Computed values

formula, space group, system, theory, result
Co3Ni, Pm-3m, at 3 GPa, DFT (LDA), lowest zone-center optical phonon frequency (negative if imaginary) 199.0 cm⁻¹
Na2MnSnI6, R3, -, DFT-r2SCAN, lowest zone-center optical phonon frequency (negative if imaginary) 39.05 cm⁻¹
Ga3InAsSb2P, Pm, -, DFT (LDA), lowest zone-center optical phonon frequency (negative if imaginary) 48.47 cm⁻¹
chalcopyrite CdSiAs2, I-42d, +2% biaxial strain in the (100) plane, DFT-r2SCAN, lowest zone-center optical phonon frequency (negative if imaginary) 52.26 cm⁻¹
TiCl4, I-42m, -, rVV10, lowest zone-center optical phonon frequency (negative if imaginary) 65.30 cm⁻¹
OI2, I4_1/amd, -, rVV10, lowest zone-center optical phonon frequency (negative if imaginary) 33.15 cm⁻¹
PbHfSe3, P-1, -, DFT-r2SCAN, lowest zone-center optical phonon frequency (negative if imaginary) 23.27 cm⁻¹
SiGe, P21, -, DFT-r2SCAN, lowest zone-center optical phonon frequency (negative if imaginary) 75.30 cm⁻¹; mean electronic dielectric constant ε_∞ 21.49; isotropically averaged refractive index n(λ → ∞) 4.636
YZn6Sb, P4/mmm, -, DFT-PBEsol, lowest zone-center optical phonon frequency (negative if imaginary) -37.82 cm⁻¹
YTiIrZn, F-43m, -, MACE-MPA-0 (machine-learned potential), lowest zone-center optical phonon frequency (negative if imaginary) 14.22 cm⁻¹
BaMg4Ga2Pb, P4/mmm, -, DFT-HSE06, lowest zone-center optical phonon frequency (negative if imaginary) 66.72 cm⁻¹
InAl6Sb3As4, C2/m, at 4 GPa, DFT-r2SCAN, lowest zone-center optical phonon frequency (negative if imaginary) 50.53 cm⁻¹
ordered Ti3In0.5Ga0.5, P-6m2, -, DFT-PBEsol, lowest zone-center optical phonon frequency (negative if imaginary) 108.5 cm⁻¹
ZnRhCuSi, F-43m, -, DFT-HSE06, lowest zone-center optical phonon frequency (negative if imaginary) 133.2 cm⁻¹
InGaAl2N4, C2/m, -, MACE-MPA-0 (machine-learned potential), lowest zone-center optical phonon frequency (negative if imaginary) 99.07 cm⁻¹
CaAgSb, P6_3mc, -, SevenNet-0+D3(BJ) (machine-learned potential), lowest zone-center optical phonon frequency (negative if imaginary) 66.73 cm⁻¹
Cu3BS4, I-42m, -, DFT-PBEsol, lowest zone-center optical phonon frequency (negative if imaginary) 104.6 cm⁻¹; ab-plane electron-phonon resistivity at 300 K 33.09 μΩ cm; phonon contribution to the c-axis resistivity at 300 K 24.18 μΩ cm; electron-phonon coupling strength λ 0.259; mean free path of electrons at 300 K 7.796 nm
Ag2PbTe3, Imm2, -, DFT-r2SCAN, lowest zone-center optical phonon frequency (negative if imaginary) 21.97 cm⁻¹
Rb2Sc2F4Br3Cl, I4mm, -3% biaxial strain in the (001) plane, DFT-r2SCAN, lowest zone-center optical phonon frequency (negative if imaginary) -93.03 cm⁻¹; mean electronic dielectric constant ε_∞ 2.810; isotropically averaged refractive index n(λ → ∞) 1.676; birefringence Δn (n_e − n_o) 0.164
Tl3In2Cl2Br3, Cm, +1.2% biaxial strain in the (001) plane, DFT-r2SCAN, lowest zone-center optical phonon frequency (negative if imaginary) 24.61 cm⁻¹
Cd2Hg2Se3Te, R3m, -, DFT-r2SCAN, lowest zone-center optical phonon frequency (negative if imaginary) 17.94 cm⁻¹
Ca2Au3Si, R-3m, -, PET-MAD-S 1.6 (machine-learned potential), lowest zone-center optical phonon frequency (negative if imaginary) 38.69 cm⁻¹
SrIn2P2, R-3m, -, PET-OMat-S (machine-learned potential), lowest zone-center optical phonon frequency (negative if imaginary) 53.26 cm⁻¹
chalcopyrite-type ZnSnSb2, -, -1% uniaxial strain along [110], DFT-PBEsol, lowest zone-center optical phonon frequency (negative if imaginary) 42.87 cm⁻¹